[DFT-r2SCAN] orthorhombic Hf2NiSi3 (Fmmm, No. 69), neutral Ni-site vacancy (VNi), 36-atom simulation cell, with respect to the elemental phases: E_form = 1.32 eV